formula	space group	theory	ΔH_f [eV/atom]
SrMgIn2I6	R3	r2SCAN+rVV10	-1.08